Simulation summary

transition-state theory on rev-vdW-DF2//r²SCAN+rVV10 (no better than guessing on published processes) predicts that the initial uptake of MoCl5 after the inhibitor pivalic acid (100 Pa; a layer with a one-molecule gap in each cell wherever it stays) on Mo(110) (bare) against a-Si3N4 terminated by NH2 at 4.3 per nm² and NH at 4.3 per nm² (p_precursor = 10 Pa) (remark: this method missed its lab check on sticking probabilities; first steps on ideal surfaces, not a film's selectivity; one patch of a glass that a learned potential made; the slab has a lower form; this approach missed its lab check on selectivity; uptake on Si3N4 is rough) has an orders of magnitude by which uptake on Mo(110) is faster than on Si3N4 at 250 °C of 3.3.